Computed values

Q: What does r²SCAN give for the 10 O atoms (those within 4 Å of the defect) at an O vacancy (charge +2; the missing O was bonded to 2 In and 1 Ga; nearest metals In at 1.7 Å, Ga at 2.1 Å, In at 2.5 Å, Ga at 2.8 Å and Zn at 3.0 Å) in amorphous In-Ga-Zn-O (In:Ga:Zn = 2:3:1) (remark: not checked against measurements; a learned potential made the glass; includes a lasting rearrangement of the glass; without the cell's charged background, about 0.2 eV higher per unit of positive charge)?
A: The mean initial-state O 1s binding-energy shift (relative to the same atoms without the defect) is 0.34 eV.

Task: estimate the r²SCAN result for the 12 O atoms (those within 4 Å of the defect) at an O vacancy (charge +2; the missing O was bonded to 3 Ga and 1 Zn; nearest metals Ga at 1.9 Å, Ga at 2.3 Å, Zn at 2.5 Å, Ga at 2.8 Å and Ga at 3.0 Å) in amorphous gallium-zinc oxide (5:1 Ga:Zn) (remark: not checked against measurements; a learned potential made the glass; includes a lasting rearrangement of the glass; without the cell's charged background, about 0.2 eV higher per unit of positive charge).
Answer: mean initial-state O 1s binding-energy shift (relative to the same atoms without the defect) 0.10 eV

Q: What does r²SCAN give for the 13 non-hydroxyl O atoms (those within 4 Å of the defect) at interstitial H (charge +1; as a hydroxyl; nearest metals In at 2.5 Å, Zn at 2.5 Å, Zn at 2.5 Å, Ga at 2.8 Å and Zn at 3.1 Å) in amorphous InGaZnO₄ (a-InGaZnO₄) (remark: not checked against measurements; a learned potential made the glass; without the cell's charged background, about 0.2 eV higher per unit of positive charge)?
A: The mean initial-state O 1s binding-energy shift (relative to the same atoms without the defect) is 0.13 eV.

Task: estimate the r²SCAN result for the 11 O atoms (those within 4 Å of the defect) at an O vacancy (charge 0; the missing O was bonded to 2 In and 1 Ga; nearest metals Zn at 1.5 Å, Ga at 1.8 Å, In at 2.2 Å, In at 2.4 Å and In at 3.7 Å) in amorphous In-Ga-Zn oxide (In:Ga:Zn = 1:2:1) (remark: not checked against measurements; a learned potential made the glass).
Answer: mean initial-state O 1s binding-energy shift (relative to the same atoms without the defect) 0.15 eV

Task: estimate the r²SCAN result for the 84 O atoms in amorphous In-Zn oxide (In:Zn = 1:2) (defect-free, quenched sample 4) (remark: not checked against measurements; a learned potential made the glass).
Answer: mean initial-state O 1s binding-energy shift (of the 6 bonded to 2 In and 1 Zn, relative to the mean of all) -0.16 eV, mean initial-state O 1s binding-energy shift (of the 27 bonded to 2 In and 2 Zn, relative to the mean of all) 0.04 eV, mean initial-state O 1s binding-energy shift (of the 4 bonded to 3 In and 1 Zn, relative to the mean of all) 0.06 eV, mean initial-state O 1s binding-energy shift (of the 3 bonded to 4 In, relative to the mean of all) 0.27 eV, mean initial-state O 1s binding-energy shift (of the 5 bonded to 1 In and 2 Zn, relative to the mean of all) -0.46 eV and mean initial-state O 1s binding-energy shift (of the 28 bonded to 1 In and 3 Zn, relative to the mean of all) 0.02 eV